crystal	symmetry	case	functional	remark	unit-cell parameter c [Å]
platinum palladium selenide PtPdSe4	P21/c	Pd-site Au (Au_Pd), on 1 of 4 sublattice sites	rev-vdW-DF2	doubtful	7.779
ordered GaTe0.25Se0.75	P3m1	Te-site Sb (Sb_Te), on 1 of 4 sublattice sites	PBE+D3(BJ)	doubtful	16.23
C3Ge2Pb	P3m1	Pb-site P (P_Pb), on 1 of 4 sublattice sites	PBEsol	doubtful	10.93
niobium molybdenum selenide NbMoSe4	P-6m2	Se-site Sb (Sb_Se) (next to 3 Mo), doped with 25% antimony	rev-vdW-DF2	doubtful	12.77
niobium oxide arsenate	P4/nmm	-	PBE	doubtful	4.186
W2S3Se	R3m	F substituting for S (site 1 of 3), 1 in 12	PBE+D3(BJ)	doubtful	36.65
ordered Ti0.5Hf0.5Se2	P-3m1	-	rev-vdW-DF2	doubtful	12.11
gamma-indium monoselenide	R3m	In-site Sn (Sn_In) (site 1 of 2), on 1 of 14 sublattice sites	PBE+D3(BJ)	doubtful	24.82